Sc<sub>2</sub>SbTe (R3m), (11-20)-oriented surface, 4.0 Å film
functional: DFT-LDA
density of states within about 0.2 eV of the Fermi energy: 1.008 states/eV per atom

MgTaRu<sub>2</sub> (Fm-3m), Mg<sub>Ta</sub><sup>0</sup>, 32-atom cell
functional: r²SCAN
density of states within about 0.4 eV of the Fermi energy: 0.728 states/eV per atom